Calculated properties

KMgAsO4·6H2O (Pmn21), holes by r2SCAN + SOC (remark: The holes are so heavy that they may hop rather than move in bands, which the calculation assumes) → S at carrier concentration 1e+18 cm⁻³ and T = 900 K 890 uV/K, S at carrier concentration 1e+19 cm⁻³ and T = 900 K 692 uV/K, S at carrier concentration 1e+20 cm⁻³ and T = 900 K 493 uV/K, S at carrier concentration 1e+21 cm⁻³ and T = 900 K 293 uV/K
orthorhombic ZnAlON (Pca2₁), hole transport by HSE06 + SOC → S at carrier concentration 1e+18 cm⁻³ and T = 900 K 748 uV/K, S at carrier concentration 1e+19 cm⁻³ and T = 900 K 550 uV/K, S at carrier concentration 1e+20 cm⁻³ and T = 900 K 354 uV/K, S at carrier concentration 1e+21 cm⁻³ and T = 900 K 175 uV/K
tetragonal Ag₂MgSnSe₄ (I-4), hole transport by HSE06 + SOC → S at carrier concentration 1e+18 cm⁻³ and T = 900 K 695 uV/K, S at carrier concentration 1e+19 cm⁻³ and T = 900 K 498 uV/K, S at carrier concentration 1e+20 cm⁻³ and T = 900 K 308 uV/K, S at carrier concentration 1e+21 cm⁻³ and T = 900 K 147 uV/K
orthorhombic Li₂PtH₂ (Immm), conduction electrons by HSE06 + SOC → S at carrier concentration 1e+18 cm⁻³ and T = 900 K 15 uV/K, S at carrier concentration 1e+19 cm⁻³ and T = 900 K 15 uV/K, S at carrier concentration 1e+20 cm⁻³ and T = 900 K 15 uV/K, S at carrier concentration 1e+21 cm⁻³ and T = 900 K 13 uV/K
BaYCuSe3 (Cmcm), electrons by HSE06 + SOC → S at carrier concentration 1e+18 cm⁻³ and T = 900 K -562 uV/K, S at carrier concentration 1e+19 cm⁻³ and T = 900 K -365 uV/K, S at carrier concentration 1e+20 cm⁻³ and T = 900 K -179 uV/K
trigonal Sr₂MgH₆ (P-3m1), conduction electrons by r2SCAN + SOC → S at carrier concentration 1e+18 cm⁻³ and T = 900 K -695 uV/K, S at carrier concentration 1e+19 cm⁻³ and T = 900 K -497 uV/K, S at carrier concentration 1e+20 cm⁻³ and T = 900 K -302 uV/K, S at carrier concentration 1e+21 cm⁻³ and T = 900 K -125 uV/K
monoclinic C₁₂H₁₆Br₂N₂Na₂O₇S₂ (C2), hole transport by HSE06 + SOC (remark: The holes are so heavy that they may hop rather than move in bands, which the calculation assumes) → S at carrier concentration 1e+18 cm⁻³ and T = 900 K 783 uV/K, S at carrier concentration 1e+19 cm⁻³ and T = 900 K 585 uV/K, S at carrier concentration 1e+20 cm⁻³ and T = 900 K 385 uV/K, S at carrier concentration 1e+21 cm⁻³ and T = 900 K 178 uV/K
trigonal CaZn₇O₈ (P3m1), hole transport by r2SCAN + SOC → S at carrier concentration 1e+18 cm⁻³ and T = 900 K 819 uV/K, S at carrier concentration 1e+19 cm⁻³ and T = 900 K 622 uV/K, S at carrier concentration 1e+20 cm⁻³ and T = 900 K 424 uV/K, S at carrier concentration 1e+21 cm⁻³ and T = 900 K 228 uV/K
monoclinic GaV₃O₉ (C2/c), hole transport by r2SCAN + SOC (remark: The holes are so heavy that they may hop rather than move in bands, which the calculation assumes) → S at carrier concentration 1e+18 cm⁻³ and T = 900 K 818 uV/K, S at carrier concentration 1e+19 cm⁻³ and T = 900 K 620 uV/K, S at carrier concentration 1e+20 cm⁻³ and T = 900 K 421 uV/K, S at carrier concentration 1e+21 cm⁻³ and T = 900 K 222 uV/K
tetragonal Ga₂SiS (I-42d), conduction electrons by HSE06 + SOC → S at carrier concentration 1e+18 cm⁻³ and T = 900 K -702 uV/K, S at carrier concentration 1e+19 cm⁻³ and T = 900 K -504 uV/K, S at carrier concentration 1e+20 cm⁻³ and T = 900 K -310 uV/K, S at carrier concentration 1e+21 cm⁻³ and T = 900 K -142 uV/K
elpasolite Cs₂NaInF₆, conduction electrons by r2SCAN + SOC → S at carrier concentration 1e+18 cm⁻³ and T = 900 K -566 uV/K, S at carrier concentration 1e+19 cm⁻³ and T = 900 K -368 uV/K, S at carrier concentration 1e+20 cm⁻³ and T = 900 K -182 uV/K
tetragonal Ba₃Sn₂ (P4₃2₁2), conduction electrons by HSE06 + SOC → S at carrier concentration 1e+18 cm⁻³ and T = 900 K -166 uV/K, S at carrier concentration 1e+19 cm⁻³ and T = 900 K -316 uV/K, S at carrier concentration 1e+20 cm⁻³ and T = 900 K -311 uV/K, S at carrier concentration 1e+21 cm⁻³ and T = 900 K -132 uV/K
MgCdGe2As4 (I-4), electrons by r2SCAN + SOC → S at carrier concentration 1e+18 cm⁻³ and T = 900 K -342 uV/K, S at carrier concentration 1e+19 cm⁻³ and T = 900 K -193 uV/K, S at carrier concentration 1e+20 cm⁻³ and T = 900 K -158 uV/K
Sr2ZnS3 (Pnma), holes by r2SCAN + SOC → S at carrier concentration 1e+18 cm⁻³ and T = 900 K 729 uV/K, S at carrier concentration 1e+19 cm⁻³ and T = 900 K 531 uV/K, S at carrier concentration 1e+20 cm⁻³ and T = 900 K 334 uV/K, S at carrier concentration 1e+21 cm⁻³ and T = 900 K 153 uV/K
monoclinic BaBi₂O₄ (C2/m), conduction electrons by r2SCAN + SOC → S at carrier concentration 1e+18 cm⁻³ and T = 900 K -646 uV/K, S at carrier concentration 1e+19 cm⁻³ and T = 900 K -448 uV/K, S at carrier concentration 1e+20 cm⁻³ and T = 900 K -252 uV/K, S at carrier concentration 1e+21 cm⁻³ and T = 900 K -75 uV/K
perovskite holmium scandate, conduction electrons by HSE06 → S at carrier concentration 1e+18 cm⁻³ and T = 900 K -865 uV/K, S at carrier concentration 1e+19 cm⁻³ and T = 900 K -667 uV/K, S at carrier concentration 1e+20 cm⁻³ and T = 900 K -469 uV/K, S at carrier concentration 1e+21 cm⁻³ and T = 900 K -271 uV/K
pre-perovskite lead titanate (I4/m), conduction electrons by HSE06 + SOC → S at carrier concentration 1e+18 cm⁻³ and T = 900 K -667 uV/K, S at carrier concentration 1e+19 cm⁻³ and T = 900 K -469 uV/K, S at carrier concentration 1e+20 cm⁻³ and T = 900 K -273 uV/K, S at carrier concentration 1e+21 cm⁻³ and T = 900 K -99 uV/K
orthorhombic LaGaOSe₂ (Pca2₁), conduction electrons by HSE06 + SOC → S at carrier concentration 1e+18 cm⁻³ and T = 900 K -642 uV/K, S at carrier concentration 1e+19 cm⁻³ and T = 900 K -444 uV/K, S at carrier concentration 1e+20 cm⁻³ and T = 900 K -250 uV/K, S at carrier concentration 1e+21 cm⁻³ and T = 900 K -102 uV/K
BaAg2SiSeS3 (P1), holes by HSE06 + SOC → S at carrier concentration 1e+18 cm⁻³ and T = 900 K 534 uV/K, S at carrier concentration 1e+19 cm⁻³ and T = 900 K 338 uV/K, S at carrier concentration 1e+20 cm⁻³ and T = 900 K 157 uV/K
trigonal holmium trihydride, hole transport by r2SCAN + SOC (remark: The undoped crystal's own electrons and holes change the coefficient by 10 μV/K or more up to 10¹⁹ per cm³ at 300 K, up to 10¹⁹ at 600 K and up to 10²⁰ at 900 K, and the second set's often at heavier doping and lower temperature too. Those values hang on the gap, and on giving electrons and holes the same relaxation time. r2SCAN usually makes a gap too narrow. In the DFT code and without spin-orbit coupling, HSE06 gives these bands a gap of 0.18 eV) → S at carrier concentration 1e+18 cm⁻³ and T = 900 K 14 uV/K, S at carrier concentration 1e+19 cm⁻³ and T = 900 K 29 uV/K, S at carrier concentration 1e+20 cm⁻³ and T = 900 K 98 uV/K
orthorhombic BaTiOF₄ (Pbcm), hole transport by HSE06 + SOC → S at carrier concentration 1e+18 cm⁻³ and T = 900 K 770 uV/K, S at carrier concentration 1e+19 cm⁻³ and T = 900 K 571 uV/K, S at carrier concentration 1e+20 cm⁻³ and T = 900 K 372 uV/K, S at carrier concentration 1e+21 cm⁻³ and T = 900 K 170 uV/K
cubic cesium silver indium chloride, conduction electrons by r2SCAN + SOC → S at carrier concentration 1e+18 cm⁻³ and T = 900 K -482 uV/K, S at carrier concentration 1e+19 cm⁻³ and T = 900 K -287 uV/K, S at carrier concentration 1e+20 cm⁻³ and T = 900 K -117 uV/K
HgCd3Se4 (P-43m), holes by HSE06 + SOC → S at carrier concentration 1e+18 cm⁻³ and T = 900 K 627 uV/K, S at carrier concentration 1e+19 cm⁻³ and T = 900 K 464 uV/K, S at carrier concentration 1e+20 cm⁻³ and T = 900 K 273 uV/K, S at carrier concentration 1e+21 cm⁻³ and T = 900 K 126 uV/K
triclinic CuP₁₀ (P-1), hole transport by HSE06 + SOC → S at carrier concentration 1e+18 cm⁻³ and T = 900 K 685 uV/K, S at carrier concentration 1e+19 cm⁻³ and T = 900 K 487 uV/K, S at carrier concentration 1e+20 cm⁻³ and T = 900 K 288 uV/K, S at carrier concentration 1e+21 cm⁻³ and T = 900 K 84 uV/K